{"formula": "hydroxylated monoclinic HfO2(-111), with 2.3 terminal OH and 2.3 bridging OH per nm²", "case": "surface O atom (bonded to 2 Hf, and to Ti of the adsorbate; 0.5 Å below the adsorbate-free surface's top heavy atom) beside intact adsorbed TiI4, coverage 0.76 per nm²", "xc": "r2SCAN ΔSCF on r2SCAN+rVV10 geometries", "remark": "its lab check passed, but had no case like this; a bond of the surface opens", "EB(O 1s) (adsorbate-free surface E_vac = 0, calibrated to one experimental line) [eV]": 535.95, "ΔBE(O 1s) vs. the substrate peak [eV]": 0.74, "initial-state O 1s chemical shift referenced to the substrate signal [eV]": 1.12, "core-hole screening contribution to the O 1s BE shift relative to the substrate signal [eV]": -0.38}
{"formula": "hydroxylated α-Al2O3(0001) surface with 15.3 bridging OH groups per nm²", "case": "surface O atom (bonded to 2 Al, and to Al of the adsorbate; level with the adsorbate-free surface's top heavy atom; one of 2 alike) beside the adsorbed product of the step O-H* + O-AlBr2* → (O)2AlBr* + HBr (earlier: AlBr3 monomer binds at O-H and loses Br as HBr), surface coverage 0.73 nm⁻²", "xc": "PBEsol ΔSCF on r2SCAN+rVV10 geometries", "remark": "its lab check passed, but had no case like this; the product may have lower forms", "EB(O 1s) (adsorbate-free surface E_vac = 0, calibrated to one experimental line) [eV]": 534.22, "ΔBE(O 1s) vs. the substrate peak [eV]": -0.12}
{"formula": "hydroxylated m-ZrO2(-111) at a bridging OH coverage of 4.5 nm⁻²", "case": "surface O atom (bonded to H and Zr, and to Si of the adsorbate; donating an H bond to Cl; 0.9 Å above the adsorbate-free surface's top heavy atom) beside intact adsorbed Si2Cl6, surface coverage 0.75 nm⁻²", "xc": "PBEsol ΔSCF on r2SCAN+rVV10 geometries", "remark": "its lab check passed, but had no case like this; partly dissociated, with a bond stretched by over 18%; a bond of the surface opens", "EB(O 1s) (adsorbate-free surface E_vac = 0, calibrated to one experimental line) [eV]": 536.91, "ΔBE(O 1s) vs. the substrate peak [eV]": 2.08}
{"formula": "α-quartz SiO2(0001) with 9.7 geminal silanols per nm²", "case": "surface O atom (bonded to H and Si, and to Si of the adsorbate; donating an H bond to O; 0.1 Å above the adsorbate-free surface's top heavy atom) beside intact adsorbed SiCl2, coverage 0.70 per nm²", "xc": "PBEsol ΔSCF on r2SCAN+rVV10 geometries", "remark": "its lab check passed, but had no case like this", "EB(O 1s) (adsorbate-free surface E_vac = 0, calibrated to one experimental line) [eV]": 539.07, "ΔBE(O 1s) vs. the substrate peak [eV]": 1.09}
{"formula": "anatase TiO2(001) hydroxylated to 4.7 terminal OH groups/nm²", "case": "O atom (in C6H18N3O3Ti; bonded to H and O; donating an H bond to O) of the adsorbed product of the step O-Ti(NMe2)3* + O3 → O-Ti(NMe2)2(NMeCH2-OOOH)* (earlier: Ti(NMe2)4 binds at O-H and loses NMe2 as HNMe2), surface coverage 0.78 nm⁻²", "xc": "r2SCAN ΔSCF on r2SCAN+rVV10 geometries", "remark": "its lab check passed, but had no case like this; the real surface's full reconstruction is left out; the product may have lower forms; less sure, as electrons probably drifted into a level that the hole pulls down", "EB(O 1s) (adsorbate-free surface E_vac = 0, calibrated to one experimental line) [eV]": 539.01, "ΔBE(O 1s) vs. the substrate peak [eV]": 3.35, "core-hole screening contribution to the O 1s BE shift relative to the substrate signal [eV]": 1.63}
{"formula": "amorphous InGaZnO4 bearing 6.9 OH groups per square nanometer", "case": "surface O atom (bonded to Ga and In, and to Zr of the adsorbate; 0.4 Å below the adsorbate-free surface's top heavy atom) beside reacted Zr(NEtMe)4 (turned into C12H33N4Zr (with H from the slab, on Ga and O)), surface coverage 0.43 nm⁻²", "xc": "PBEsol ΔSCF on r2SCAN+rVV10 geometries", "remark": "its lab check passed, but had no case like this; one small patch, and a learned potential made the glass; the surface is metastable, as it has a lower form; other products may be lower", "EB(O 1s) (adsorbate-free surface E_vac = 0, calibrated to one experimental line) [eV]": 534.49, "ΔBE(O 1s) vs. the substrate peak [eV]": -0.15}
{"formula": "bare, unpassivated (111) Cu2O", "case": "O atom (in CH3O3S; bonded to S; one of 2 alike) of reacted MeSO3H (split into CH3O3S (on Cu) and H (on O)), surface coverage 0.81 nm⁻²", "xc": "HSE06 ΔSCF on r2SCAN+rVV10 geometries", "remark": "its lab check passed, but had no case like this; another termination may be more stable; the surface is metastable, as it has a lower form; includes a rearrangement of the slab; other products may be lower", "EB(O 1s) (adsorbate-free surface E_vac = 0, calibrated to one experimental line) [eV]": 536.64, "ΔBE(O 1s) vs. the substrate peak [eV]": 0.97}
{"formula": "clean h-La2O3(0001) surface", "case": "surface O atom (bonded to O and 4 La; 2.1 Å below the adsorbate-free surface's top heavy atom) beside reacted SF6 (split into F4S (on La) and 2 × F (on La)), surface coverage 0.83 nm⁻²", "xc": "PBEsol ΔSCF on r2SCAN+rVV10 geometries", "remark": "its lab check passed, but had no case like this; other products may be lower; a little less sure, as it converged slowly", "EB(O 1s) (adsorbate-free surface E_vac = 0, calibrated to one experimental line) [eV]": 536.35}
{"formula": "hydroxylated cubic bixbyite In2O3(111) (3.4 bridging OH/nm²)", "case": "surface O atom (bonded to H and In, and to In of the adsorbate; 0.7 Å above the adsorbate-free surface's top heavy atom) beside the adsorbed product of the step O-H* + InMe3 → O-InMe2* + CH4, surface coverage 0.56 nm⁻²", "xc": "HSE06 ΔSCF on r2SCAN+rVV10 geometries", "remark": "its lab check passed, but had no case like this; the product may have lower forms", "EB(O 1s) (adsorbate-free surface E_vac = 0, calibrated to one experimental line) [eV]": 535.65, "ΔBE(O 1s) vs. the substrate peak [eV]": 1.82}
{"formula": "OH/4H-SiC(0001) (1 OH on every top-layer Si)", "case": "surface O atom (bonded to H and Si, and to Al of the adsorbate; donating an H bond to O; 0.1 Å above the adsorbate-free surface's top heavy atom) beside intact adsorbed AlMe2(OiPr), surface coverage 1.02 nm⁻²", "xc": "HSE06 ΔSCF on r2SCAN+rVV10 geometries", "remark": "its lab check passed, but had no case like this; an idealized termination", "EB(O 1s) (adsorbate-free surface E_vac = 0, calibrated to one experimental line) [eV]": 537.57}
{"formula": "hydroxylated ZnO(10-10) surface of wurtzite with 3.0 terminal OH, 3.0 bridging OH and 3.0 H2O molecules per nm²", "case": "surface O atom (bonded to H and Zn, and to Ti of the adsorbate; accepting an H bond from O; 0.1 Å above the adsorbate-free surface's top heavy atom) beside the adsorbed product of the step O-H* + TiCl4 → O-TiCl3* + HCl, surface coverage 0.75 nm⁻²", "xc": "PBEsol ΔSCF on r2SCAN+rVV10 geometries", "remark": "its lab check passed, but had no case like this; the product may have lower forms", "EB(O 1s) (adsorbate-free surface E_vac = 0, calibrated to one experimental line) [eV]": 536.33, "ΔBE(O 1s) vs. the substrate peak [eV]": 1.28}
{"formula": "AlN(0001) surface with three F atoms per four surface Al atoms", "case": "O atom (bonded to Mo, and to Al of the surface; one of 2 alike) of intact adsorbed MoO2Cl2, surface coverage 1.00 nm⁻²", "xc": "r2SCAN ΔSCF on r2SCAN+rVV10 geometries", "remark": "its lab check passed, but had no case like this; the slab has an unscreened polarization field; the slab's own field lowers the top's lines by roughly 0.55 eV against the substrate's; a bond of the surface opens", "EB(O 1s) (adsorbate-free surface E_vac = 0, calibrated to one experimental line) [eV]": 538.64}
{"formula": "OH-terminated β-Ga2O3(010) with 5.8 terminal and 5.8 bridging hydroxyls per nm²", "case": "O atom (in C2F3O2; bonded to C, and to Ga of the surface; one of 2 alike) of the adsorbed product of the step OH* + CF3COOH → O2CCF3* + H2O, surface coverage 0.73 nm⁻²", "xc": "r2SCAN ΔSCF on r2SCAN+rVV10 geometries", "remark": "its lab check passed, but had no case like this; the product may have lower forms", "EB(O 1s) (adsorbate-free surface E_vac = 0, calibrated to one experimental line) [eV]": 537.52, "ΔBE(O 1s) vs. the substrate peak [eV]": 1.78, "initial-state O 1s chemical shift referenced to the substrate signal [eV]": 0.86, "core-hole screening contribution to the O 1s BE shift relative to the substrate signal [eV]": 0.92}
{"formula": "hydroxylated bixbyite Y2O3(111), with 3.1 bridging OH per nm²", "case": "surface O atom (bonded to 3 Y, and to Zn of the adsorbate; 0.4 Å below the adsorbate-free surface's top heavy atom) beside the adsorbed product of the step O-H* + ZnEt2 → O-ZnEt* + C2H6, coverage 0.52 per nm²", "xc": "PBEsol ΔSCF on r2SCAN+rVV10 geometries", "remark": "its lab check passed, but had no case like this; the product may have lower forms", "EB(O 1s) (adsorbate-free surface E_vac = 0, calibrated to one experimental line) [eV]": 533.17, "ΔBE(O 1s) vs. the substrate peak [eV]": 0.03}
{"formula": "clean W(110) surface", "case": "O atom (in CH3O; bonded to C, and to W of the surface) of reacted Si(nPr)(OMe)3 (split into C5H13O2Si (on W) and CH3O (on W)), surface coverage 0.67 nm⁻²", "xc": "PBEsol ΔSCF on r2SCAN+rVV10 geometries", "remark": "its lab check passed, but had no case like this; other products may be lower", "O 1s core-level binding energy relative to EF (calibrated against one experimental peak) [eV]": 531.21}
{"formula": "NH2- and NH-covered beta-phase Si3N4(0001) (6.0 and 6.0 per nm², respectively)", "case": "O atom (in a molecule with no bond to the surface; bonded to C and Hf; O-C 1.43 Å, O-Hf 1.94 Å; one of 3 alike) of intact adsorbed Hf(OtBu)4, surface coverage 0.67 nm⁻²", "xc": "HSE06 ΔSCF on r2SCAN+rVV10 geometries", "remark": "its lab check passed, but had no case like this", "EB(O 1s) (adsorbate-free surface E_vac = 0, calibrated to one experimental line) [eV]": 535.63}